{"formula": "C1 N1 Ti2 V2", "sg": "Pm, #6", "xc": "r²SCAN", "density [g/cm³]": 5.352, "mean distance to the nearest neighbour [Å]": 2.020, "lattice constant a [Å]": 4.702, "lattice constant b [Å]": 2.948, "lattice constant c [Å]": 5.005, "β of the conventional cell [°]": 90.19}
{"formula": "L12 zirconium trialuminide", "case": "constrained to the ZrPt3 lattice", "xc": "r²SCAN", "remark": "without LO-TO splitting", "highest zone-center phonon [cm⁻¹]": 360}
{"formula": "Ga1 Ge1 Li1", "sg": "F-43m, #216", "case": "constrained to the LiAlGe lattice", "xc": "optB88-vdW", "density of states within about 0.2 eV of the Fermi level [states/eV per atom]": 0.036}
{"formula": "Ag1 Ga2 Na1 S2 Te2", "sg": "C2, #5", "case": "constrained to the NaAgAl2S2Te2 lattice", "xc": "DD-RSH-CAM", "calculated smallest direct gap [eV]": 2.610}
{"formula": "Al3 B1 P3 Sb1", "sg": "Pmm2, #25", "xc": "PET-MAD-S 1.6 (machine-learned potential)", "shear modulus (Hill average) [GPa]": 43.65, "Young's modulus (Hill average) [GPa]": 111.5, "Poisson's ratio (Hill average)": 0.277, "Vickers hardness (empirical estimate) [GPa]": 6.591, "longitudinal speed of sound in a polycrystal [km/s]": 6.661, "transverse speed of sound in a polycrystal [km/s]": 3.701}
{"formula": "SrGe4Se2S3", "sg": "Immm", "xc": "GGA-PBEsol", "lowest optical phonon at the zone centre (negative if imaginary) [cm⁻¹]": -113.6}
{"formula": "calcium nitride fluoride", "sg": "R-3m, #166", "xc": "r²SCAN", "volume [Å³ per atom]": 15}
{"formula": "B2 N1 P1", "sg": "P3m1, #156", "case": "(10-10) in-plane biaxial strain of +2%", "xc": "HSE", "calculated band gap [eV]": 1.0}
{"formula": "Al3 In1 S6", "sg": "Cm, #8", "case": "(001) in-plane biaxial strain of +2%", "xc": "r²SCAN", "longest distance from Al to its first shell of neighbours [Å]": 2.339, "strain normal to the (001) plane [%]": -0.862}
{"formula": "O1 Sb1 Ta1 Y1", "sg": "P4/nmm, #129", "xc": "HSE", "calculated band gap [eV]": 0.0}
{"formula": "Al1 Ca1 Pt2 Sc1", "sg": "I-4m2, #119", "xc": "DFT-LDA", "density of states within about 0.2 eV of the Fermi level [states/eV per atom]": 0.560}
{"formula": "Cu3 K1 O2", "sg": "P-3m1, #164", "xc": "MACE-MPA-0 (machine-learned potential)", "volume [Å³ per atom]": 19}
{"formula": "Al3 As2 Ga1 N2", "sg": "Cm, #8", "xc": "v2-sregTM", "density of states within about 0.2 eV of the Fermi level [states/eV per atom]": 0.032}
{"formula": "Al1 Ga2 N4 Sc1", "sg": "R-3m, #166", "xc": "PET-MAD-S 1.6 (machine-learned potential)", "bulk modulus [GPa]": 249}
{"formula": "Ru2Si3", "sg": "I4/mmm", "xc": "GGA-PBEsol", "density of states within about 0.2 eV of the Fermi level [states/eV per atom]": 0.767, "spin polarisation near the Fermi level [%]": -14.41, "largest spin moment on one atom [μB]": 0.286}
{"formula": "N4 Ru1 Ti1 V2", "sg": "P-3m1, #164", "xc": "r2SCAN-L", "density of states within about 0.2 eV of the Fermi level [states/eV per atom]": 0.474}
{"formula": "Ba1 Zn5", "sg": "P6/mmm, #191", "xc": "HSE", "calculated band gap [eV]": 0.0}
{"formula": "Ge1 Ta1", "sg": "I41/amd, #141", "xc": "mBEEF", "density of states within about 0.2 eV of the Fermi level [states/eV per atom]": 0.715, "mean Fermi velocity [10⁵ m/s]": 4.776}
{"formula": "Cd1 Pb3 S6 Sn2", "sg": "Pm, #6", "case": "at 3 gigapascals", "xc": "GGA-PBEsol", "volume [Å³ per atom]": 23}
{"formula": "Ge3 S4 Te2", "sg": "P-3m1, #164", "xc": "DFT-LDA", "volume [Å³ per atom]": 21}
{"formula": "MgO", "sg": "Fm-3m", "case": "+2% uniaxial strain along [001]", "experimental value": "unstrained MgO (rock-salt, Fm-3m): band gap = 8.0 eV (approximate value)", "xc": "evGW0@r2SCAN", "calculated band gap [eV]": 8.0}
{"formula": "Al2 B1 Ga2 P5", "sg": "R3m, #160", "xc": "HSE", "calculated smallest direct gap [eV]": 1.617, "hole mass (harmonic mean over directions) [m_e]": 0.286}
{"formula": "lithium indium telluride", "sg": "P-3m1, #164", "case": "uniaxial ε_[11-20] = +1.5%, ε⊥ = 0", "xc": "GGA-PBEsol", "lowest optical phonon at the zone centre (negative if imaginary) [cm⁻¹]": 84.65}
{"formula": "As1 Ba1 Br1 Mg1", "sg": "P4/nmm, #129", "case": "(110) in-plane biaxial strain of +2%", "xc": "r²SCAN", "volume [Å³ per atom]": 30}
{"formula": "Mg7In", "sg": "Fm-3m", "xc": "r²SCAN", "phonon-limited resistivity at 300 K [μΩ cm]": 6}
{"formula": "Ge1 Pd4 Si1", "sg": "Imma, #74", "xc": "HSE", "density of states within about 0.4 eV of the Fermi level [states/eV per atom]": 0.138, "energy of mixing from Pd2Si and Pd2Ge in the P4/nmm structure [meV/atom]": 5.277}
{"formula": "BaMnWO6", "sg": "P312", "case": "+2% uniaxial strain along [11-20]", "xc": "GGA-PBEsol", "lowest optical phonon at the zone centre (negative if imaginary) [cm⁻¹]": 64.63}
{"formula": "Ge2 La1 Ni8 Y1", "sg": "Immm, #71", "xc": "GGA-PBEsol", "density of states within about 0.4 eV of the Fermi level [states/eV per atom]": 0.660, "shear modulus (Hill average) [GPa]": 65.66, "Young's modulus (Hill average) [GPa]": 172.8, "highest zone-centre vibration of the computed cell [cm⁻¹]": 305.6, "energy of mixing from LaNi4Ge and YNi4Ge in the Cmmm structure [meV/atom]": 0.393, "Poisson's ratio (Hill average)": 0.316}
{"formula": "Co1 N1 Ni2 Pd1", "sg": "P4/mmm, #123", "xc": "HSE12s", "largest spin moment on one atom [μB]": 2.636}
{"formula": "O6 Se2 Sn1", "sg": "P21/c, #14", "xc": "MACE-MPA-0 (machine-learned potential)", "formation energy [eV per atom]": -1.2}
{"formula": "Cl1 Sb1 Sr4 Te2", "sg": "I4/mmm, #139", "case": "(100) in-plane biaxial strain of -2.4%", "xc": "TM", "calculated smallest direct gap [eV]": 0.869}
{"formula": "Ge1 O4 Ti1", "sg": "Cmmm, #65", "xc": "rigid-ion Morse (force field)", "volume [Å³ per atom]": 10}